DFT results

formula, system, functional, remark, "surface segregation energy from a substitutional site in bulk Mo, solute at its most stable site on either fracture surface (negative if bound) [eV]"
Ti at the Σ3 (111)[1-10] symmetric tilt grain boundary in bcc Mo, one solute atom per 0.69 nm², r2SCAN, not checked against measurements, -0.08